Compound & Symmetry & System & Method & Remark & Substitutional energy [eV] \\
\hline
Y2Sc3In2N7 (yttrium scandium indium nitride) & R3m & substitutional As impurity at the N site (As_N) (site 3 of 7), 1-in-21 replacement & SevenNet-l3i5 (machine-learned potential) & - & 2.8 \\
Al6AsSb5 & C2 & substitutional Sn impurity at the Sb site (Sn_Sb) (site 2 of 3), 1-in-20 replacement & DFT-HSE06 & doubtful: it includes the strain energy of another functional's geometry & 1.7 \\
1T-TiTe2 & P-3m1 & substitutional Ta impurity at the Ti site (Ta_Ti), 1-in-9 replacement & r2SCAN+D3(BJ) & - & 1.3 \\
SrLaIr & P21/m & Au substituting for Ir, 1 in 8 & DFT-r2SCAN & - & -0.4 \\
YTi2Pd9 & P4/mmm & Cu substituting for Pd (site 4 of 4), 1 in 18 & DFT-r2SCAN & - & 0.8 \\
RbGaBr6 (rubidium gallium bromide) & P1 & substitutional Te impurity at the Br site (Te_Br) (site 3 of 6), 1-in-18 replacement & DFT-HSE06 & doubtful: it includes the strain energy of another functional's geometry & 2.3 \\
B2 PdCu & Pm-3m & substitutional Ta impurity at the Pd site (Ta_Pd), 1-in-16 replacement & DFT-r2SCAN & - & -0.2 \\
CuAl3P2Se2 & P-4m2 & substitutional S impurity at the P site (S_P), 1-in-8 replacement & DFT-HSE06 & doubtful: it includes the strain energy of another functional's geometry & 0.8 \\
SbSeCl & P63mc & substitutional Te impurity at the Se site (Te_Se), 1-in-18 replacement & r2SCAN+D3(BJ) & - & 0.2 \\
Ti4RuNi3Si4 (titanium ruthenium nickel silicide) & Pm & substitutional Sb impurity at the Si site (Sb_Si) (site 4 of 4), 1-in-8 replacement & DFT-r2SCAN & - & 1.2 \\
W-Mo-Al compound W2MoAl & Ama2 & substitutional Fe impurity at the Mo site (Fe_Mo), 1-in-8 replacement & DFT-r2SCAN & - & 1.5 \\
Sr2Pt3Sn & R-3m & Ba substituting for Sr, 1 in 8 & vdW-DF-C09 & - & 0.3 \\
Pt4In & C2/c & Zn substituting for In, 1 in 6 & DFT-HSE06 & - & 0.4 \\
WAs2 (tungsten arsenide) & C2/m & substitutional vanadium impurity at the W site, 1-in-12 replacement & TM & doubtful: it includes the strain energy of another functional's geometry & -1.2 \\
ZrW4O12 (zirconium tungsten oxide) & I4/mmm & substitutional Mo impurity at the W site (Mo_W), 1-in-8 replacement & PET-MAD-S 1.6 (machine-learned potential) & - & 0.4 \\
thortveitite-type In2Si2O7 & - & substitutional Ga impurity at the In site (Ga_In), 1-in-8 replacement & DFT-PBEsol & - & -0.2 \\
LiTl4F5 (lithium thallium fluoride) & I4/m & substitutional S impurity at the F site (S_F) (2-fold site), 1-in-15 replacement & DFT-r2SCAN & doubtful: it includes the strain energy of another functional's geometry & 5.6 \\
Ti-Pt-Ni-Zn compound TiPtNiZn & I-4m2 & substitutional Nb impurity at the Ti site (Nb_Ti), 1-in-8 replacement & r2SCAN+SOC & doubtful: it includes the strain energy of another functional's geometry & 1.2 \\
stannite-type Cu2CdSnS4 & - & substitutional Si impurity at the S site (Si_S), 1-in-16 replacement & MACE-MPA-0 (machine-learned potential) & - & 1.8 \\
Hg2Mo2O7 (mercury molybdenum oxide) & P2/c & substitutional Pt impurity at the Hg site (Pt_Hg), 1-in-8 replacement & DFT-r2SCAN & - & 1.3 \\
Zr5Te6 (zirconium telluride) & P-3m1 & substitutional Ti impurity at the Zr site (Ti_Zr) (site 4 of 4), 1-in-15 replacement & DFT-HSE06 & - & 0.6 \\
1T-HfTe2 & - & substitutional Sn impurity at the Te site (Sn_Te), 1-in-18 replacement & r2SCAN+rVV10 & doubtful: it includes the strain energy of another functional's geometry & 2.7 \\
SrMg6Ga2 & P4/mmm & Cd substituting for Mg (site 1 of 3), 1 in 24 & DFT-HSE06 & doubtful: it includes the strain energy of another functional's geometry & -0.3 \\
Ga2GeO5 & Pnnm & substitutional P impurity at the O site (P_O) (site 2 of 4), 1-in-20 replacement & DFT-HSE06 & - & 5.6 \\